Si3Ge in the P-4m2 structure with 2.08% substitution of Si by Be (7.5×10²⁰ cm⁻³), ordered alloy, neutral dopant supercell, mm2 site bonded to 2 Si and 2 Ge, cell not relaxed after doping (undoped r2SCAN lattice), no spin-orbit by r²SCAN (remark: not checked against measurements; another form is close in energy, and other methods may prefer it) => height of the conduction valley at 0.33 of the Γ-to-Z distance above the conduction band minimum in the pristine host 0.189 eV, doped-minus-undoped energy of the conduction valley at 0.33 of the way from Γ to Z relative to the conduction band edge 0.002 eV